DFT results

InAlO3 (space group Pm-3m), on the lattice of LaAlO3 / revTPSS / density of electronic states g(E) within roughly 0.2 eV on either side of the Fermi level: 0.251 states/eV per atom
NbAs (space group P-6m2) / PW91 / density of electronic states g(E) within roughly 0.2 eV on either side of the Fermi level: 0.199 states/eV per atom
ZnSnSSe (space group P4/mmm), same cell size and shape as PbZnSSe / LDA / density of electronic states g(E) within roughly 0.2 eV on either side of the Fermi level: 0.236 states/eV per atom / mean magnitude of the group velocity on the Fermi surface: 8.140 10⁵ m/s
L12 AgCu3, (001) in-plane biaxial strain of -2% / PBEsol / density of electronic states g(E) within roughly 0.2 eV on either side of the Fermi level: 0.274 states/eV per atom / strain energy per atom: 6.529 meV per atom / direction-averaged in-plane stress σip (positive for tension): -3.600 GPa
Pb2LaRbO6 (space group P4/mmm) / PBE (remark: doubtful) / density of electronic states g(E) within roughly 0.2 eV on either side of the Fermi level: 0.066 states/eV per atom
ordered Sn1.5Si0.5C (space group P3m1), pressure: 0.5 GPa / PBEsol / density of electronic states g(E) within roughly 0.2 eV on either side of the Fermi level: 0.295 states/eV per atom
PbGe (space group P63mc), +1.5% biaxial strain parallel to (11-20), zero out-of-plane strain / LDA / density of electronic states g(E) within roughly 0.2 eV on either side of the Fermi level: 0.117 states/eV per atom / strain energy per atom: 4.689 meV per atom / direction-averaged in-plane stress σip (positive for tension): 1.626 GPa
Ce2TeS (space group P4/mmm) / RPBE+D3 (remark: doubtful) / density of electronic states g(E) within roughly 0.2 eV on either side of the Fermi level: 3.335 states/eV per atom / spin polarization around the Fermi energy: 69.07 %